{"formula": "TaNbW2", "sg": "P4/mmm", "case": "(110) surface, 11.3 Å film", "xc": "HSEsol+SOC", "electron work function [eV]": 4.9}
{"formula": "Mg3ZnGa4", "sg": "Immm", "case": "(100) surface, 7.5 Å film", "xc": "DFT (r2SCAN)", "electron work function [eV]": 3.4}
{"formula": "CoCuS₂", "sg": "P2₁/m, no. 11", "xc": "DFT (PBEsol)", "bulk modulus B_0 [GPa]": 117}
{"formula": "Ag₂Co₂Cu", "sg": "C2/m, no. 12", "case": "(001) surface plane, film thickness 11.0 Å", "xc": "HSE12s", "remark": "doubtful", "electron work function [eV]": 4.1}
{"formula": "Ag₂Pt₃", "sg": "C2/m, no. 12", "xc": "SOGGA", "N(E) within ~0.4 eV of E_F [states/eV per atom]": 0.834}
{"formula": "Ta3MoZn8", "sg": "P3m1", "case": "neutral Zn vacancy (site 3 of 4), 36-atom cell, from the pure elements", "xc": "DFT (r2SCAN)", "ΔE_f [eV]": 2.0}
{"formula": "Cd3O2S", "sg": "Cc", "case": "Se substituting for S, 1 in 6", "xc": "hybrid DFT (HSE06)", "unit cell dimension a [angstrom]": 6.509, "b-axis lattice constant [angstrom]": 11.42, "lattice parameter c [angstrom]": 6.464, "mean dopant–neighbour distance over the 4 closest atoms [angstrom]": 2.614, "relative change in volume per atom [%]": 0.645}
{"formula": "Sc3CoZn2", "sg": "P4/mmm", "case": "neutral Sc vacancy (next to 4 Co, 6 Sc and 4 Zn), 24-atom cell, from the pure elements", "xc": "hybrid DFT (HSE06)", "remark": "doubtful: it includes the strain energy of another functional's geometry", "ΔE_f [eV]": 2.9}
{"formula": "alpha-cristobalite silicon dioxide", "case": "V_O (q = 0), 24-atom host supercell", "xc": "LAK", "median photon energy hν for optical transitions [eV]": 13.24}
{"formula": "C₂Ge₂SiSn₃", "sg": "Pm, no. 6", "xc": "vdW-DF2", "N(E) within ~0.4 eV of E_F [states/eV per atom]": 0.250}
{"formula": "YPt2Ge", "sg": "Pnma", "case": "(001) surface, 8.3 Å film", "xc": "HISS", "electron work function [eV]": 3.8}
{"formula": "Bi₄Cl₄S₂SeTe", "sg": "Cm, no. 8", "xc": "r2SCAN+D3(BJ)", "hole effective mass (harmonic mean over directions) [m_e]": 1.285, "alloy formation enthalpy from the P3m1 parent compounds Bi₂STeCl₂ and Bi₂SSeCl₂ [meV/atom]": 0.933}